Computed values

NbMnIrAl [F-43m, No. 216], substitutional Ga on the Al site (GaAl), 25% Ga by rSCAN (remark: doubtful: the average over energy may be far from the value at the Fermi level itself, and can even change the other way) => density of states within about 0.4 eV of the Fermi level 0.134 states/eV per atom
Ba2SrPd4Sn3 [P-4m2], neutral Ba vacancy, 30-atom cell by HSE06 => density of states within about 0.4 eV of the Fermi level 0.447 states/eV per atom
BaMg6Sn2 [P4/mmm], Al substituting for Mg (14-fold site), 1 in 24 by PBEsol => density of states within about 0.4 eV of the Fermi level 0.367 states/eV per atom
PtPd9Ag2 [P4/mmm], neutral Ag-on-Pd antisite (site 2 of 4), 24-atom cell by r2SCAN => density of states within about 0.4 eV of the Fermi level 1.196 states/eV per atom